Computed values

HSE06 predicts that VCr2S6 [P-31m] (remark: doubtful: it includes the strain energy of another functional's geometry) has an energy of mixing from VS2 and CrS2 in the P-3m1 structure of -12.11 meV/atom.